Within transition-state theory on HSE06-D3(BJ)//r2SCAN+rVV10 (no better than guessing on published processes), the initial uptake of tetrakis(dimethylamido)hafnium with no inhibitor on Si0.5Ge0.5(100)-(2×1), with one H on each dimer atom versus amorphous HfO2 with 6.7 OH per nm² (precursor partial pressure 10 Pa) (remark: r2SCAN+rVV10 missed its lab check on sticking probabilities; first steps on ideal surfaces, not a film's selectivity; one patch of a glass that a learned potential made; this approach missed its lab check on selectivity; uptake on H-terminated SiGe may be too low) is found to have a log10 of the uptake rate on H-terminated SiGe over that on HfO2 (150 °C) of -1.6, a log10 of the uptake rate on H-terminated SiGe over that on HfO2 (250 °C) of -2.5 and a log10 of the uptake rate on H-terminated SiGe over that on HfO2 (350 °C) of -3.1.